DFT results

Compound; Symmetry; Case; Method; Remark; Result
B1 LuS (110); -; thickness t = 5.6 Å; PBEsol; doubtful; density of states within about 0.2 eV of the Fermi level 0.668 states/eV per atom
ZrTi3O8; Cm; neutral Li interstitial, 36-atom cell, from the pure elements; PBE; doubtful: it includes the strain energy of another functional's geometry; defect formation energy -1.31 eV
ordered Hf₀.₅Zr₀.₅GeO₄; I-4; -; PBE; -; mean electron mass 0.83 m_e
Ti₂WSi₅Ge; C2; -; r2SCAN; -; energy of formation -0.41 eV/atom
ordered Sn₀.₅Ge₀.₅ (100); Fmmm; thickness t = 5.5 Å; LDA; doubtful; density of states within about 0.2 eV of the Fermi level 0.469 states/eV per atom
NiSi (010); Pmmn; thickness t = 9.8 Å; vdW-DF2; doubtful: it includes the strain energy of another functional's geometry; surface energy 1.07 J/m2
Cu₃PTe₄; I-42m; mercury incorporated on the copper sublattice (site 1 of 2), substitution level 1/12; PBEsol; -; substitution energy 0.20 eV
ordered CdSe₀.₁S₀.₁Te₀.₈; Pm; -; PET-OMAD-S (machine-learned potential); -; bulk modulus 42 GPa
Janus PtSSe; P3m1; sheet, 1 layer; PBE+D3(BJ); doubtful; electron affinity 4.82 eV
ordered Hf₀.₅Zr₀.₅N; P-6m2; neutral vacant hafnium site, 36-atom host supercell, chemical potentials taken from the elemental phases; optB88-vdW; doubtful: it includes the strain energy of another functional's geometry; defect formation energy 3.89 eV
ordered Mg₀.₅Zn₀.₅SiO₃; Cm; -; rigid-ion Morse (force field); -; "shear modulus (Hill average) 81.64 GPa; Young's modulus (Hill average) 205.9 GPa; highest zone-centre vibration of the computed cell 925.5 cm⁻¹"
SrPbTi2O6; Pmm2; neutral O vacancy (site 1 of 4), 40-atom cell; PBEsol; doubtful; "net spin moment of the cell 0.192 μB; largest spin moment on one atom 0.024 μB"